Simulation summary

Within PET-MAD-S 1.6 (machine-learned potential), CuBaGaF$_6$ (space group P312) is found to have a formation energy of -2.95 eV/atom.
RuNiAl$_2$ (space group P4/mmm) (+3% (001) biaxial strain) was studied in PBE, where its strain normal to the (001) plane equals -1.957 %.
VBr2 (space group P-3m1) was studied in r2SCAN (remark: not the ground state), where its largest spin moment on one atom equals 2.573 μB.
ordered Sc$_{0.5}$Al$_{0.5}$N (space group P3m1) was studied in RPBE, where its volume equals 12.8 Å³/atom.
Within PBE, FeCoNi$_2$ (space group F-43m) is found to have a density of states within about 0.2 eV of the Fermi level of 1.143 states/eV per atom, a mean Fermi velocity of 2.163 10⁵ m/s, a spin polarisation near the Fermi level of -71.75 % and a largest spin moment on one atom of 2.712 μB.
Within LDA, ordered Sc$_{0.5}$In$_{0.5}$N (space group R-3m) is found to have a lowest optical phonon at the zone centre (negative if imaginary) of 135.9 cm⁻¹.
LiI (space group P6$_3$mc) (ε$_{biax}$ = -2.25% in the (0001) plane, all other strains zero) was studied in PBE, where its hole mass (harmonic mean over directions) equals 0.912 m_e.
Au2PtSn (space group Fm-3m) was studied in SevenNet-0 (machine-learned potential), where its elastic constant C11 equals 77.38 GPa, its elastic constant C12 equals 124.5 GPa and its elastic constant C44 equals 0.29 GPa.